| Formula | Space group | Functional | Elastic stiffness coefficient c44 [GPa] | Hill-averaged Poisson ratio | Longitudinal wave velocity of the polycrystalline aggregate [km/s] | Polycrystalline transverse sound velocity [km/s] | Elastic-constant Debye temperature T_D [K] |
|---|---|---|---|---|---|---|---|
| NiCr2TiO6 | R3 | rigid-ion Morse (force field) | 105.1 | 0.284 | 8.368 | 4.595 | 706.8 |